HSE06 ΔSCF on r2SCAN+rVV10 geometries run on clean β-Si3N4(0001) slab, Si atom (bonded to 3 H and N; one of 3 alike) of intact adsorbed trisilylamine, coverage 0.67 × 10¹⁴ cm⁻² (remark: its lab check passed, but had no case like this; the surface is metastable, as it has a lower form; at best metastable, as a reacted form is lower) finished: binding energy E_b of the silicon 2p3/2 level with respect to the vacuum level of the surface without adsorbates (calibrated to one measured line) = 107.86 eV, Si 2p3/2 binding energy shift relative to the substrate peak = 1.05 eV
r2SCAN ΔSCF on r2SCAN+rVV10 geometries run on Si(100)-(2×1) with two H atoms per dimer, one at each end, surface Si atom (bonded to 3 Si, and to Zr of the adsorbate; 0.2 Å above the adsorbate-free surface's top heavy atom) beside the adsorbed product of the step Si-H* + ZrCp(NMe2)3 → Si-Zr(C5H5)(NMe2)2* + HNMe2, coverage 0.85 × 10¹⁴ cm⁻² (remark: its lab check passed, but had no case like this; the product may have lower forms) finished: binding energy E_b of the silicon 2p3/2 level with respect to the vacuum level of the surface without adsorbates (calibrated to one measured line) = 103.49 eV, Si 2p3/2 binding energy shift relative to the substrate peak = -0.36 eV, Si 2p3/2 core-level shift excluding final-state screening, relative to the same line of the substrate = -0.36 eV, ΔBE_final(Si 2p3/2) vs. substrate peak = 0.00 eV